First-principles data

compound, space group, system, theory, result
LiLa2NbO6, P21/c, -, r2SCAN meta-GGA, crystallographic density Dx 6.10 g cm⁻³; crystal binding energy relative to isolated atoms 6.61 eV atom⁻¹
Bi₂TeO₆, No. 150, -, r2SCAN meta-GGA, G 20 GPa; elastic modulus 55 GPa
CoN, No. 216, (110) surface, r2SCAN meta-GGA, E_surf 1.50 J m⁻²
V₇Te₁₀, No. 12, -, r²SCAN+rVV10, net spin moment 0.36 Bohr magnetons per atom